gaseous COF2, name: carbonyl fluoride
functional: PBE0-D3(BJ)//ωB97X-D3(BJ)
remark: not checked against measurements
adiabatic electron affinity EA_ad: 0.08 eV
VDE (anion): 2.14 eV

cluster of 5 Rh atoms on Ru(0001), lowest-energy structure found, unreacted with the surface
functional: RPBE
remark: the same calculation in r2SCAN+rVV10 missed its lab check; a larger cell may hold a lower, longer shape
detachment energy of one atom to an isolated adatom: 0.59 eV

cubic TiN (Fm-3m), interstitial O (O_i), energetically preferred site, O with 4 Ti and 4 N neighbors, H2O as the O source, H2 released
functional: r2SCAN+rVV10 on rescaled r2SCAN geometries
remark: not checked against measurements
solution energy E_sol excluding zero-point energy: 4.42 eV
heat of solution with the ZPE correction calculated in r2SCAN: 4.24 eV

amorphous phase of In-Ga-Zn-O with 1:1:2 cation stoichiometry, In atom (bonded to 6 O; 2.58 Å from the defect) at interstitial H (charge +1; as a hydroxyl; nearest metals Zn at 2.2 Å, Zn at 2.5 Å, In at 2.6 Å, In at 2.8 Å and In at 2.8 Å)
functional: HSE06 on r2SCAN geometries
remark: such values missed their lab check, which had only other elements; a learned potential made the glass; the sign means little, as η is near 1
QCC C_Q for In-115: 141 MHz

cubic Ge (Fd-3m), uniaxial tension along [100] superimposed on a constant hydrostatic tensile stress of 2 GPa, other stress components relaxed, stress and strain relative to the hydrostatic state
functional: r2SCAN
ρv² of the slowest elastic wave at 25% elongation: 10.0 GPa

gas-phase dissociation GaMe2(CH2SiMe3) → GaMe(CH2SiMe3) + CH3
functional: r2SCAN-D4//ωB97X-D3(BJ)
remark: not checked against measurements
bond strength (BDE, 0 K): 2.99 eV

amorphous indium-gallium oxide (1:5 In:Ga), Ga atom (bonded to 4 O; 3.88 Å from the defect) at an O vacancy holding one H (charge -1; as H on metal; the missing O was bonded to 3 Ga; nearest metals Ga at 2.1 Å, Ga at 2.2 Å, Ga at 2.3 Å, Ga at 3.1 Å and Ga at 3.7 Å)
functional: HSE06 on r2SCAN geometries
remark: such values missed their lab check; a learned potential made the glass; metals trap two of the electrons, and in HSE06 such forms are almost never as stable as charge +1; includes a lasting rearrangement of the glass
⁷¹Ga C_Q: 12.1 MHz

amorphous indium-zinc oxide (1:3 In:Zn), O atom (bonded to 4 Zn; 2.87 Å from the defect) at an O vacancy holding two H (charge 0; as two H on metals; the missing O was bonded to 1 In and 3 Zn; nearest metals Zn at 1.9 Å, Zn at 2.1 Å, Zn at 2.2 Å, In at 2.3 Å and Zn at 3.0 Å)
functional: r2SCAN
remark: not checked against measurements; a learned potential made the glass; with the core hole its sign may differ
initial-state contribution to the O 1s binding energy shift from the average over O atoms in the defect-free film: -0.02 eV
initial-state O 1s core-level binding energy shift relative to the same atom in the defect-free structure: 0.04 eV

a vacancy of S beside a vacancy of S in the same plane in free-standing monolayer 1T-ZrS2
functional: rev-vdW-DF2
remark: a shallow level, mostly set by the cell's size; depends on the cell's size; an unsure charge correction; such values missed their lab check
(2+/+) thermodynamic transition level above the valence band edge: 0.62 eV
(2+/+) thermodynamic transition level below the conduction band edge: 0.52 eV
charge-state transition energy E(+2/+1) on the absolute vacuum scale: -5.97 eV

amorphous In-Ga-Zn oxide (In:Ga:Zn = 3:2:1), Ga atom (with a share of the trapped electrons; neighbours O at 1.85, 1.89 and 1.92 Å; nearest metal In at 2.69 Å; 1.4 Å from the defect) at an O vacancy (charge 0; the missing O was bonded to 3 In and 1 Ga; nearest metals Ga at 1.4 Å, In at 1.8 Å, In at 2.3 Å, In at 2.9 Å and Ga at 3.7 Å)
functional: r2SCAN
remark: a learned potential made the glass; the structure isn't a minimum in HSE06
Δns in the atomic sphere relative to the same atom without the defect: 0.08

interstitial O2 molecule in InGaZnO4 (amorphous, 3 K/ps cooling), cavity-adjacent position occupied in the 0 charge state by spin-triplet O2, both O atoms uncoordinated by metal, εF at the CBM, chemical potential taken from O2 gas
functional: DD-PBE0
remark: a learned potential made the glass; not checked against measurements, and a related check on crystals missed; without dispersion; one site in one model
defect formation energy E^f[X^q] for q = 0: 1.29 eV
defect formation energy E^f[X^q] for q = -1: 0.18 eV
defect formation energy E^f[X^q] for q = -2: -0.61 eV

diamond cubic Si (Fd-3m), complex formed by substitutional Pt and interstitial Na (Pt_Si–Na_i), N↑ − N↓ equivalent to 1 μB at q = 0 and 0 μB at q = -1
functional: HISS
remark: the spin is unsure; this method missed its lab check
acceptor ionization energy (0/-): 1.08 eV
(0/-) thermodynamic transition level below the conduction band edge: 0.34 eV

gaseous SiH(OEt)2, name: diethoxohydridosilicon
functional: ωB97M-V//ωB97X-D3(BJ)
Si 3p contribution to the orbital from which the electron is removed in vertical ionisation: 44 %
O 2p contribution to the orbital from which the electron is removed in vertical ionisation: 22 %
Si 3s contribution to the orbital from which the electron is removed in vertical ionisation: 19 %
H 1s contribution to the orbital from which the electron is removed in vertical ionisation: 10 %
residual weight of the vertically ionized orbital after projecting out the occupied free-atom shells: 5 %
r_rms (ionized orbital, vertical ionization): 1.7 Å

wurtzite AlN:Sc with 50% cation substitution and Sc columns running along the c axis, σ = 0, Al24Sc24N48 supercell
functional: HSE06 on r2SCAN+rVV10 geometries
remark: this method missed its lab check
calculated band gap (counting any defect levels): 3.79 eV

the gas-phase oxidative addition CoCl2 + SiH4 → CoH(SiH3)Cl2
functional: PW6B95-D3(BJ)//ωB97X-D3(BJ)
remark: the same calculation in ωB97M-V missed its lab check on transition metals' reaction enthalpies; a species has a lower, rearranged form; a species is a high-lying sextet, not what would really form
ΔH_rxn at 298 K: 296.2 kJ/mol

Mo(110), with half a layer of O in threefold hollows (2×1), reaction RuO4 → RuO3* + O*, 1.12 nm² cell, gas at 10 Pa
functional: transition-state theory on rev-vdW-DF2//r2SCAN+rVV10
remark: this method missed its lab check on sticking probabilities; a higher saddle may lie on the way; includes a rearrangement of the surface; other bonds change too; the adsorbed molecule has a nearly broken bond; the product can fall back, so it assumes a further step that takes 1 s
log10 of the site-normalized net reaction rate in s⁻¹ at 150 °C, with competing channels neglected: -3.1
log10 of the site-normalized net reaction rate in s⁻¹ at 250 °C, with competing channels neglected: -2.4
log10 of the site-normalized net reaction rate in s⁻¹ at 350 °C, with competing channels neglected: -2.0
log10 of the site-normalized net reaction rate in s⁻¹ at 450 °C, with competing channels neglected: -1.6